DFT results

ordered Ni<sub>2</sub>Ge<sub>0.5</sub>Si<sub>0.5</sub>(100) surface (space group Pmn2<sub>1</sub>), t<sub>film</sub> = 5.6 Å / MACE-MPA-0 (machine-learned potential) / surface formation energy 1.87 J/m^2
RhWO<sub>5</sub> (space group Pmma) / PBEsol (remark: doubtful) / volume 11.3 Å³/atom
Sr<sub>2</sub>ZnGa<sub>4</sub>Ge<sub>3</sub> (space group P-4m2), neutral V<sub>Ge</sub> (4-fold site), 40 atoms/cell / HSEsol / average DOS within approximately ±0.4 eV of the Fermi level 0.247 states/eV per atom
RbCaCl3 (space group R3c), (11-20) surface, 11.3 Å film / HSE06 / conduction band minimum below the vacuum level 1.88 eV
Ba<sub>2</sub>CdTeO<sub>6</sub> (space group Fm-3m) / r2SCAN / formation energy from the elements -2.17 eV atom⁻¹
ordered Cs<sub>0.5</sub>Rb<sub>0.5</sub>H (space group P4/mmm), neutral V<sub>Rb</sub>, 32-atom supercell, elemental reference states / r2SCAN / defect formation energy 2.54 eV
Sr<sub>4</sub>Mg<sub>3</sub> (space group I4/mmm) / PBEsol / formation energy from the elements -0.02 eV atom⁻¹
K<sub>2</sub>Li<sub>2</sub>TiSe<sub>4</sub> (space group C222) / PBEsol / median of the optical transition energies 4.924 eV
ordered Sn<sub>0.5</sub>Ge<sub>0.5</sub> (space group P6<sub>3</sub>/mmc) / PBEsol / volume 28.5 Å³/atom
ordered In<sub>0.25</sub>Ga<sub>0.75</sub>As<sub>0.5</sub>Sb<sub>0.5</sub> (space group Cm) / PBEsol / G<sub>VRH</sub> 30.78 GPa / Young's modulus (Voigt–Reuss–Hill average) 77.99 GPa / Hill-averaged Poisson ratio 0.267 / H<sub>V</sub> (empirical estimate) 4.648 GPa
Sc<sub>3</sub>Pt<sub>2</sub>Sn<sub>3</sub>(10-10) surface (space group P-62m), t<sub>film</sub> = 12.8 Å / PBEsol / vacuum work function 3.88 eV
Ca<sub>2</sub>Mg<sub>9</sub>La (space group C2/m) / SOGGA11 / average DOS within approximately ±0.4 eV of the Fermi level 0.674 states/eV per atom
Lu<sub>2</sub>Rh<sub>5</sub>B<sub>4</sub> (space group Fmmm) / HISS+SOC / calculated VBM–CBM gap 0.00 eV
ScMnGe (space group P4/nmm), Re<sub>Mn</sub>, substitution level 1/8 / PBEsol / unit-cell parameter a 3.777 angstrom / lattice parameter c 6.791 angstrom / average distance from the dopant site to its 12 nearest neighbors 2.726 angstrom / per-atom volume change ΔV/V<sub>0</sub> 0.603 %
TiPt5 (space group Cmmm) / PBEsol / average DOS within approximately ±0.2 eV of the Fermi level 0.811 states/eV per atom / G<sub>VRH</sub> 105.2 GPa / Young's modulus (Voigt–Reuss–Hill average) 279.3 GPa / Hill-averaged Poisson ratio 0.328 / longitudinal wave speed c<sub>L</sub> in a polycrystal 4.644 km s⁻¹ / isotropic aggregate V<sub>S</sub> 2.351 km s⁻¹
Mg<sub>4</sub>Pd<sub>3</sub>Au(11-20) surface (space group R-3m), t<sub>film</sub> = 11.2 Å / r2SCAN / vacuum work function 4.11 eV